Simulation summary

* ordered In1.5Al0.5O3 (space group R3), +1.6% biaxial strain in the (0001) plane: DFT (PBEsol) energy relative to the unstrained cell 6.415 meV/atom, mean in-plane stress, positive in tension 5.725 GPa
* ordered Ge0.5Si0.5O2 (space group P21/c), +1% uniaxial strain along [010]: rigid-ion Morse (force field) energy relative to the unstrained cell 0.905 meV/atom, uniaxial stress, positive in tension 3.286 GPa